bond scission in SiHBr$_{3}$* yielding SiBr$_{3}$* + H* on hexagonal MoSi$_{2}$(10-11) terminated by Si atoms; rev-vdW-DF2 (remark: DFT didn't follow the whole path); Si-H separation at the saddle point for the dissociating bond 1.56 Å; imaginary frequency of the transition state (magnitude, rigid slab) 128 1/cm; Bader charge on the adsorbate in the transition state (net) -0.13 e; E$_{ZPE}$(TS) − E$_{ZPE}$(IS) -0.06 eV
α-quartz SiO2 [P3221], C on O's site, charge -2; DFT-r2SCAN; partial charge q from Bader analysis of one O atom 3.3 Å away from the defect center, the lower in signed value of 2 types there -1.63 e; O QTAIM charge (single atom, 3.3 Å from the defect centre, higher-valued of 2 site types there) -1.54 e; Q_O (Bader, single atom at r = 3.7 Å from the defect centre) -1.63 e; Q_O (Bader, single atom at r = 3.9 Å from the defect centre) -1.63 e; Q_O (Bader, single atom at r = 4.3 Å from the defect centre) -1.62 e; Q_O (Bader, single atom at r = 4.4 Å from the defect centre) -1.62 e
Al(N(CH3)2)Cl2* → AlCl2* + N(CH3)2* over the Al/Ir-terminated IrAl (110) surface; harmonic transition-state theory on rev-vdW-DF2 (remark: this method missed its lab check on barriers); log10(k$_{f}$/s⁻¹) at 200 °C 3.7; log10(k$_{f}$/s⁻¹) at 300 °C 5.3; log10(k$_{f}$/s⁻¹) at 400 °C 6.4; base-10 logarithm of the per-site reverse rate constant in s⁻¹ at 300 °C and unit coverages 8.1; log10 of the probability of reaction per surface impingement from the gas at 300 °C 0.0
FeSi-type ruthenium monosilicide [#198], Fe$_{i}$ center; r2SCAN with HSE06 band edges (remark: a lower state may be missing; a further charge may be stable; a charge may not be stable; this method missed its lab check); lowest stable charge state -2 e